1. C12H12Ho2N2O16 in P-1: r2SCAN+rVV10 (remark: 4f levels left out) formation energy relative to the convex hull 121 meV per atom, crystal density 3.01 g/cm³
2. Tl2FeRhO6 (thallium iron rhodium oxide) in R3: HSE06 calculated smallest direct gap 1.25 eV